{"formula": "YAgGa2Al2", "sg": "No. 164", "xc": "r²SCAN", "nearest neighbours (Ga–Al) [Å]": 2.56, "nearest neighbours (Ag–Al) [Å]": 2.82, "nearest neighbours (Y–Ga) [Å]": 3.00}
{"formula": "Sr5In3", "sg": "P63/mcm", "xc": "r²SCAN", "nearest neighbours (Sr–In) [Å]": 3.46, "nearest neighbours (Sr–Sr) [Å]": 3.51}
{"formula": "LaNi2PtB", "sg": "No. 74", "xc": "r²SCAN", "plasma frequency [eV]": 2.05, "rms Fermi velocity [×10⁵ m/s]": 2.22, "resistivity times mean free path [×10⁻¹⁶ Ω m²]": 30.5, "lowest plasma frequency [eV]": 1.86, "highest plasma frequency [eV]": 2.30, "resistivity times mean free path along best axis [×10⁻¹⁶ Ω m²]": 26.2}
{"formula": "Nb3Ir2In3", "sg": "P-62m", "xc": "r²SCAN", "plasma frequency [eV]": 3.19, "rms Fermi velocity [×10⁵ m/s]": 3.65, "resistivity times mean free path [×10⁻¹⁶ Ω m²]": 20.1, "lowest plasma frequency [eV]": 2.84, "highest plasma frequency [eV]": 3.79, "resistivity times mean free path along best axis [×10⁻¹⁶ Ω m²]": 13.3}
{"formula": "GaAlBi2", "sg": "No. 122", "xc": "r²SCAN+rVV10", "states at Fermi level with spin-orbit coupling [per eV per atom]": 0.03}
{"formula": "Y10Sn3Sb3", "sg": "P-62m", "xc": "r²SCAN", "nearest neighbours (Y–Sb) [Å]": 3.06, "nearest neighbours (Y–Sn) [Å]": 3.07}
{"formula": "Sc3NbCo4", "sg": "No. 139", "xc": "r²SCAN", "remark": "metallic, and in good metals electrons carry most of the heat", "bulk over shear modulus": 1.67, "longitudinal sound speed [km/s]": 5.96, "transverse sound speed [km/s]": 3.44, "mean sound speed [km/s]": 3.81, "Debye temperature [K]": 458, "minimum lattice thermal conductivity [W/(m K)]": 1.2}
{"formula": "Y2Au2Sn", "sg": "P4/mbm", "xc": "r²SCAN", "remark": "metallic, and in good metals electrons carry most of the heat", "bulk over shear modulus": 2.35, "longitudinal sound speed [km/s]": 3.81, "transverse sound speed [km/s]": 1.98, "mean sound speed [km/s]": 2.22, "Debye temperature [K]": 231, "minimum lattice thermal conductivity [W/(m K)]": 0.53}
{"formula": "C18H24CdN10O6", "sg": "P-1", "xc": "r²SCAN+rVV10", "volume [Å³ per atom]": 9.1}
{"formula": "Pt2AlSn", "sg": "P21/m", "xc": "r²SCAN", "formation energy [eV per atom]": -0.78}
{"formula": "Cd2PtBr8", "sg": "C2/m", "xc": "r²SCAN+rVV10", "energy above hull [meV/atom]": 65, "cohesive energy [eV/atom]": 2.53, "density [g/cm³]": 5.28, "formation energy with spin-orbit coupling [eV/atom]": -0.647}
{"formula": "SrScOsO6", "sg": "No. 149", "xc": "r²SCAN shifted to the HSE06 gap", "refractive index at 589 nm (across c)": 0.00, "refractive index at 589 nm (along c)": 1.67}